{"compound": "Li4NbFe3O12", "space_group": "#3", "system": "ruthenium replacing iron (site 2 of 3), 1-in-6 replacement", "method": "HSEsol", "remark": "not the ground state", "calculated largest eigenvalue gap in the neighborhood of the Fermi level [eV]": 1.115, "calculated E_gap (HOMO-LUMO) [eV]": 1.115, "M_tot per cell [Bohr magnetons]": 18, "maximum atom-resolved spin moment [Bohr magnetons]": 2.702}
{"compound": "ScZr2InN", "space_group": "P4/mmm", "system": "neutral Sc vacancy, 30-atom cell, from the pure elements", "method": "DFT (PBEsol)", "defect formation energy [eV]": 2.15}
{"compound": "Zn6SiGe2O12", "space_group": "#1", "method": "DFT (PBEsol)", "bulk modulus B_0 [GPa]": 121}
{"compound": "(110) Au2Al surface", "space_group": "#225", "system": "17.0 Å slab", "method": "r2SCAN+SOC", "vacuum work function [eV]": 4.68}